First-principles data

Task: estimate the r2SCAN+rVV10 result for the bilayer of one H-WTe2 layer on one polar CuInP2S6 layer (√3×√3 on 1×1 cells, rotated by 30°, the polar layer strained to fit, the polar layer's dipole away from H-WTe2, which lies on its side without the Cu) (remark: not checked against measurements).
Answer: valence band edge with respect to the vacuum above, at Γ of the supercell's folded zone -4.888 eV, layer-resolved VBM weight (layer 1, numbered bottom to top) 1 %, layer-resolved VBM weight (layer 2, numbered bottom to top) 99 %, vacuum-aligned CBM (top-surface vacuum, supercell Γ) -4.452 eV, CBM weight on layer 1 from the bottom 93 % and CBM weight on layer 2 from the bottom 7 %

Q: What does HSE06 give for the C-Mg pair (C_Al–Mg_Al) in α-aluminium oxide (q = +1, S = 1/2, approximately C1 symmetry)?
A: The N↑ − N↓ summed over all Al atoms is -0.01 electrons, the N↑ − N↓ summed over all C atoms is 0.00 electrons, the N↑ − N↓ summed over all Mg atoms is 0.00 electrons and the N↑ − N↓ summed over all O atoms is 1.01 electrons.

Q: What does rev-vdW-DF2 give for the reaction RuF5* → RuF4* + F* on Al-terminated RuAl(100) precovered with 4.7 C2H5 per nm² (1.07 nm² cell) (remark: the layer rearranges into a higher form than its reference, and a lower one may exist)?
A: The stretched Ru-F bond length in the TS geometry (bond breaking) is 2.68 angstrom, the absolute value of the transition-state imaginary frequency, frozen slab is 193 cm-1, the net charge on the adsorbate at the saddle point (Bader partitioning) is -3.25 e and the ZPVE correction to the forward barrier height is -0.04 eV.

Task: estimate the ωB97X-D3(BJ) result for a reaction intermediate (MoO2Br2 + SiHCl → MoO2(SiHBrCl)Br, insertion, gas phase) (singlet, with both the reactant and the product bonds).
Answer: d(Mo–Br) for the bond broken by the reaction 2.77 angstrom, Mayer bond order of the reaction's scissile Mo–Br bond 0.45, Mo–Si distance (bond formed in the reaction) 2.49 angstrom, Mayer bond order of the Mo–Si bond formed in the reaction 0.83, Si–Br distance (bond formed in the reaction) 2.28 angstrom and Mayer bond order of the Si–Br bond formed in the reaction 0.92

Task: estimate the BEEF-vdW on rescaled rev-vdW-DF2 geometries result for Ta in place of one Si atom in the top plane of the Mo/Si-terminated tetragonal MoSi2(110) surface (remark: the same calculation in rev-vdW-DF2 missed its lab check on pure metals).
Answer: substitution energy E_sub (Ta on the Si site, elemental solid reference states) 0.49 eV and segregation energy ΔE_seg referenced to a like site 4.5 Å beneath the surface (negative values favour this site) -1.71 eV

Q: What does rev-vdW-DF2 give for the band of the C-C stretch of CH3 bonded to C (mixed with the rock of CH3 bonded to C; the lower in wavenumber of 2 such; 4 modes per cell) at the reacting site after the step O-H* + Hf(NEt2)4 → O-Hf(NEt2)3* + HNEt2 on (101) surface of α-cristobalite SiO2 with 4.9 Q³ silanols/nm² (1.6 nm² per periodic cell) (remark: not checked against measurements; the product may have lower forms)?
A: The per-cell infrared absorption intensity for light polarized normal to the surface is 23 km/mol.

Q: What does RPBE//r2SCAN+rVV10 give for the reaction Sc(OCH3)* + F* + CH3OH(g) → Sc(OCH3)2* + HF(g) at a top Sc atom (originally bonded to 6 F) on ScF3 (100) facet at its site of sixfold coordination (1.62 nm² slab cell) (remark: not checked against measurements)?
A: The ΔE_uptake of the ligand is 0.76 eV.

Task: estimate the r²SCAN result for Ge on the As site (Ge_As) in zincblende aluminium arsenide (charge state +1, 2 unpaired electrons) (remark: rough, as its electronic state depends on the k-points; sensitive to a small gap between the defect's levels).
Answer: on-site force constant of Ge along the softest direction 5.5 eV/Å², intermediate principal value of the onsite force-constant tensor Φii of the germanium atom 5.5 eV/Å² and on-site force constant of Ge along the stiffest direction 10.8 eV/Å²

Task: estimate the PBEsol ΔSCF on r2SCAN+rVV10 geometries result for an N atom (bonded to N and C) of intact adsorbed benzotriazole on hydroxylated anatase TiO2 (001) facet with 4.7 singly coordinated OH groups per nm² (adsorption density 0.78 nm⁻²) (remark: its lab check passed, but had no case like this; the real surface's full reconstruction is left out).
Answer: binding energy Eb of the nitrogen 1s level with respect to the vacuum level of the surface without adsorbates (calibrated to one measured line) 405.31 eV

Q: What does LAK on r2SCAN geometries give for an O atom (bonded to 1 Ga and 2 Zn; 2.66 Å from the defect) at interstitial H (charge +1; as a hydroxyl; nearest metals Zn at 2.5 Å, Ga at 2.5 Å, Zn at 2.6 Å, Zn at 2.9 Å and Zn at 3.1 Å) in amorphous Ga-Zn oxide (Ga:Zn = 1:2) (remark: such values missed their lab check; a learned potential made the glass)?
A: The C_Q(¹⁷O) is 4.92 MHz.

Q: What does ωB97M-V/SMD//B3LYP-D4 with 12 explicit outer waters give for the aqueous equilibrium [Ce(C2H5NO2)(OH)(H2O)5]³⁺ + C2H4NO2⁻ ⇌ [Ce(C2H5NO2)2(OH)2(H2O)4]²⁺ (ligand, in any protonation state: glycinate) (remark: this method missed its lab check; the method's mean absolute error on like measurements is 2.5 log units)?
A: The log10 K_assoc at T = 25 °C is 7.4 and the standard free energy of reaction (ΔG°_r, 25 °C) is -42.0 kJ mol⁻¹.

Task: estimate the r²SCAN result for an In atom (bonded to 6 O at 2.09 to 2.30 Å) in amorphous oxide with a metal composition of In:Ga:Zn = 3:2:1 (pristine, quenched model 4) (remark: such values missed their lab check, which had only other elements; a learned potential made the glass).
Answer: ¹¹⁵In quadrupole coupling C_Q (eQV_zz/h) -166 MHz and EFG tensor asymmetry 0.59